Calculations on SiMe2(NMe2)2 adsorbed on amorphous SiO2 with 4.1 Si-CH3 per nm² (molecularly adsorbed at 0.69 per nm²) with r²SCAN+rVV10 (remark: one small patch, and a learned potential made the glass) yield a surface preparation energy (distortion to the adsorption geometry) of 0.01 eV, an adsorbate distortion energy of 0.04 eV, an interaction term of the adsorption energy, with adsorbate and surface in their deformed geometries of -0.68 eV and an E<sub>ads</sub>,nl (nonlocal dispersion part of the adsorption energy) of -0.48 eV.